Calculated properties

Cu4AuAl (C2/m) | r2SCAN | nearest-neighbour spacing d(Cu–Cu) 2.53 Å | nearest-neighbour bond length d(Cu–Al) 2.58 Å | nearest-neighbour bond length d(Au–Al) 2.65 Å